DFT results

We ran HSE on pyrite-type MgSe2 (space group Pa-3, cubic) and found that its calculated band gap is 2.7 eV. When chalcopyrite magnesium silicon diphosphide(110) surface is calculated with the study of adsorption in HSE06 (starting from r²SCAN+rVV10's structures), the CO adsorption energy (HSE06) is -0.45 eV. We ran PET-MAD, in a cluster expansion on structures that the potential relaxed and DFT didn't on LaSnBi (space group Cmcm, orthorhombic) (pair: Bi Sn) and found that its order–disorder temperature T_OD from a cluster expansion (CE) of ML-potential energies is 280 K, its temperature at which the structure becomes fully disordered in a cluster expansion trained on machine-learning potential energies is 3470 K, its proportion of antisites at 1000 K predicted by a cluster expansion of machine learning interatomic potential energies is 35.5 % and its chemical ordering energy from a cluster expansion fitted to a machine-learning potential is 14 meV atom⁻¹. When Mg2ZrO4(010) surface (space group Pbam, orthorhombic) is calculated with G0W0 from r²SCAN, with the vacuum from r²SCAN, the electron affinity χ at the G_0W_0 level is 1.49 eV and the ionisation potential of the most stable crystal face from one-shot GW is 8.05 eV. When BiInS(001) surface (space group Pnma, orthorhombic) is calculated with HSE06, as a correction to r²SCAN+rVV10, the ionisation energy calculated with HSE06 is 5.46 eV and the HSE06 electron affinity of the most stable surface is 4.44 eV. We ran r²SCAN on ZrPdAl (space group Amm2, orthorhombic) and found that its site magnetic moment (max.) is 0.52 μB, its μ_0M is 0.16 T, its absolute value of the spin polarization at E_F is 7 % and its FM stabilisation energy against the most favourable competing order is 5 meV per magnetic atom. We ran r²SCAN+U on K2CeMnO4 (space group P2/c) and found that its G-modulus is 37 GPa and its modulus of elasticity in tension is 96 GPa. When La2Pt4B(001) surface (space group C2/m, monoclinic) is calculated with r²SCAN, the E_surf is 0.8 J/m².